compound & space group & system & functional & remark & substitution energy E$_{sub}$ [eV] \\
\hline
α-cristobalite BeF$_2$ & - & oxygen substitutional on fluorine (O$_{F}$), on 1 of 16 sublattice sites & mBEEF & doubtful: it includes the strain energy of another functional's geometry & 3.57 \\
NbS$_6$Se$_4$Sn$_4$ & P3m1 & phosphorus substitutional on selenium (P$_{Se}$) (site 3 of 4), on 1 of 12 sublattice sites & r2SCAN+D3(BJ) & - & 1.96 \\
Mg$_2$Rh$_9$Zn & P4/mmm & ruthenium substitutional on rhodium (Ru$_{Rh}$) (site 1 of 4), on 1 of 36 sublattice sites & r2SCAN & - & 0.55 \\
BiNa$_2$O$_6$Ta & R3 & cadmium substitutional on sodium (Cd$_{Na}$) (site 2 of 2), on 1 of 8 sublattice sites & BLYP & - & 1.02 \\
Ba$_2$Ge$_2$MgO$_7$ & P$\bar{4}$2$_1$m & chlorine substitutional on oxygen (Cl$_{O}$) (next to 1 Ge), on 1 of 14 sublattice sites & r2SCAN & - & 3.31 \\
Ca$_2$LaSe$_3$ & P$\bar{3}$m1 & phosphorus substitutional on selenium (P$_{Se}$) (next to 3 Ca and 3 La), on 1 of 12 sublattice sites & PBEsol & - & 0.81 \\
Cl$_2$IK & P6$_3$/mmc & sodium substitutional on potassium (Na$_{K}$), on 1 of 8 sublattice sites & LDA & doubtful: it includes the strain energy of another functional's geometry & 0.46 \\
Mg$_3$Ni$_8$Y & R3m & calcium substitutional on magnesium (Ca$_{Mg}$) (next to 4 Mg and 12 Ni), on 1 of 12 sublattice sites & PET-MAD-S 1.6 (machine-learned potential) & - & 0.12 \\